First-principles data

Formula, Symmetry, System, Method, Remark, Photon energy at which the absorption coefficient reaches 1 μm⁻¹ [eV]
Ca3Al2O6, #139, -, "r2SCAN+rVV10 with independent particles and HSE06's gap, where absorption reaches 1 per μm", "by direct transitions alone, 1.17 eV above the indirect gap", 5.43
Sr3CdO4, Pm-3m, -, "an independent-particle absorption spectrum (r2SCAN+rVV10, shifted to HSE06's gap)", "by direct transitions alone, 0.57 eV above the indirect gap", 2.46
NiAs2O4, #135, -, "r2SCAN+U with independent particles and r2SCAN+U's gap, where absorption reaches 1 per μm", "by direct transitions alone, 0.37 eV above the indirect gap", 3.54
FeO, C2/c, "gap: own, wavelength: 633, thickness: 200", "r2SCAN+U with independent particles and r2SCAN+U's gap, where absorption reaches 1 per μm", 1.23 eV above the gap, 3.02
CuBS2, I-42d, -, "r2SCAN with independent particles and HSE06's gap, where absorption reaches 1 per μm", 0.59 eV above the gap, 3.33
NiAsO3, #1, -, "r2SCAN+U with independent particles and r2SCAN+U's gap, where absorption reaches 1 per μm", "by direct transitions alone, 0.17 eV above the indirect gap", 3.33
ilmenite-type MgSnO3, R-3, "gap: HSE06, wavelength: 589, thickness: 500", "r2SCAN with independent particles and HSE06's gap, where absorption reaches 1 per μm", "by direct transitions alone, 0.22 eV above the indirect gap", 4.74
rock-salt ZnS, Fm-3m, "gap: HSE06, wavelength: 633, thickness: 500", "r2SCAN with independent particles and HSE06's gap, where absorption reaches 1 per μm", "by direct transitions alone, 2.72 eV above the indirect gap", 3.45
LiMgAlMo3O12, #148, -, "r2SCAN with independent particles and HSE06's gap, where absorption reaches 1 per μm", "by direct transitions alone, 0.12 eV above the indirect gap", 5.62
cubic perovskite KTaO3, -, -, "r2SCAN with independent particles and HSE06's gap, where absorption reaches 1 per μm", "by direct transitions alone, 0.66 eV above the indirect gap", 4.24
TiTaO4, I41md, -, "r2SCAN+U with independent particles and r2SCAN+U's gap, where absorption reaches 1 per μm", 0.68 eV above the gap, 1.94
Zn2SnO4, #148, -, "r2SCAN with independent particles and HSE06's gap, where absorption reaches 1 per μm", 0.35 eV above the gap, 3.22
orthorhombic Y2W3O12, -, -, "r2SCAN with independent particles and HSE06's gap, where absorption reaches 1 per μm", "by direct transitions alone, 0.10 eV above the indirect gap", 6.27
Sr2GaTaO6, #87, "gap: HSE06, wavelength: 589, thickness: 500", "r2SCAN with independent particles and HSE06's gap, where absorption reaches 1 per μm", -, 5.92
YAlGeO5, Pbam, -, "r2SCAN with independent particles and HSE06's gap, where absorption reaches 1 per μm", "by direct transitions alone, 0.12 eV above the indirect gap", 6.19
SbAsTe3, C2/m, -, "an independent-particle absorption spectrum (r2SCAN+rVV10, shifted to G0W0's gap)", "by direct transitions alone, 0.23 eV above the indirect gap", 1.00
Ga4GeSb2Se, #121, -, "r2SCAN with independent particles and G0W0's gap, where absorption reaches 1 per μm", -, 0.70
smirnite (Bi2O2(TeO3)), -, "gap: HSE06, wavelength: 633, thickness: 500", "r2SCAN with independent particles and HSE06's gap, where absorption reaches 1 per μm", -, 3.77
1:2 ordered perovskite Ba3CaNb2O9, -, "gap: HSE06, wavelength: 589, thickness: 500", "r2SCAN with independent particles and HSE06's gap, where absorption reaches 1 per μm", "by direct transitions alone, 0.31 eV above the indirect gap", 4.65
perovskite YGaO3, Pnma, "gap: HSE06, wavelength: 589, thickness: 500", "r2SCAN with independent particles and HSE06's gap, where absorption reaches 1 per μm", -, 5.87
α-Mn3O4, -, "gap: HSE06, wavelength: 193, thickness: 500", "r2SCAN+U with independent particles and HSE06's gap, where absorption reaches 1 per μm", "by direct transitions alone, 0.04 eV above the indirect gap", 2.80
calcite-type InBO3, #167, -, "r2SCAN+rVV10 with independent particles and HSE06's gap, where absorption reaches 1 per μm", "by direct transitions alone, 0.52 eV above the indirect gap", 5.31
La3YO6, #148, -, "r2SCAN with independent particles and HSE06's gap, where absorption reaches 1 per μm", 0.34 eV above the gap, 5.72
CdAs2, #98, -, "r2SCAN+D4 with independent particles and HSE06's gap, where absorption reaches 1 per μm", "by direct transitions alone, 0.78 eV above the indirect gap", 1.71